Calculated properties

formula & symmetry & case & measured & theory & formation energy [eV/atom] \\
\hline
Ti$_4$MnBeSi$_2$ & I4/mcm, tetragonal & - & - & r²SCAN & -0.6 \\
Lu$_3$HgN & Pm$\bar{3}$m, cubic & - & - & GGA-PBE & -0.9 \\
BiCdO$_2$I & Amm2, orthorhombic & - & - & r2SCAN+D4 & -1.2 \\
NaLiS & P213 & - & - & r²SCAN & -1.3 \\
LiGa$_2$BrCl$_6$ & Cc, monoclinic & - & - & r2SCAN+rVV10 & -1.5 \\
Sr$_2$CuBS$_4$ & Fddd, orthorhombic & - & - & GGA-PBE & -1.2 \\
Li2VO3Cl & C2/m & - & - & r2SCAN+rVV10 & -2.4 \\
Li4HgO3 & P-1 & - & - & r²SCAN & -1.6 \\
Zr$_2$RuPtSb$_2$ & R3m, rhombohedral & - & - & r²SCAN & -1.0 \\
Mg$_2$Cd$_3$Pb$_4$ & P4/nmm, tetragonal & - & - & r²SCAN & 0.0 \\
Al(CO$_3$)(OH)·H$_2$O & Cc, monoclinic & - & - & HSE & -1.7 \\
LaY3P4 & R-3m & - & - & r2SCAN+rVV10 & -1.9 \\
Li$_6$Al & R$\bar{3}$m, rhombohedral & - & - & GGA-PBE & -0.1 \\
La4CuFe2O12 & P-1 & - & - & r2SCAN+U & -2.6 \\
LiCaC$_2$N & C2/m, monoclinic & non-spin-polarized & - & r²SCAN & -0.6 \\
Pt$_5$C$_2$O$_2$Cl$_{10}$ & P1, triclinic & - & - & r2SCAN+D4 & -0.6 \\
RbBrO$_3$ & R3m, rhombohedral & - & formation enthalpy = -364 kJ/mol (hexagonal, 298 K) & r²SCAN & -0.7 \\
marcasite-type RuTe$_2$ & - & - & RuTe2 (pyrite type, Pa-3): formation enthalpy = -179 kJ/mol (298 K) & GGA-PBE & -0.3 \\
Ag$_2$Zr$_2$F$_{11}$ & Cmmm, orthorhombic & - & - & r²SCAN & -3.0 \\
Al$_8$C$_3$N$_4$ & R$\bar{3}$m, rhombohedral & - & - & GGA-PBE & -0.7 \\
Mg$_7$Fe$_3$O$_{10}$ & C2/m, monoclinic & - & - & r2SCAN+U & -2.5 \\
Sr4LaRh12 & I-4m2 & - & - & r²SCAN & -0.2 \\
LiEuGaS$_3$ & Cmcm, orthorhombic & - & - & r²SCAN & -1.5 \\
KLiMg$_2$H$_6$ & P312, trigonal & - & - & HSE & -0.3 \\